Computed values

| Crystal | Symmetry | Case | Method | Result |
|---|---|---|---|---|
| Ni3MnO6 | P-1 | - | r²SCANh | calculated least direct gap 1.82 eV; density 5.96 g/cm³; energy above competing phases 24 meV/atom |
| HgSnSe3 | C222 | (710) surface | r²SCAN+rVV10 | surface energy 0.46 J/m² |
| Sc2PdB3C3Bi | P3, trigonal | - | Boltzmann equation in r²SCAN | share of the lattice thermal conductivity that is tunnelling between modes at 300 K by the Boltzmann equation in r2SCAN 1.48 %; mean width of the phonons, as a share of their frequency, in r2SCAN at 300 K 3.3 % |
| Ba3Ta2O7 | I4/mmm | - | r2SCAN | bulk modulus 147 GPa |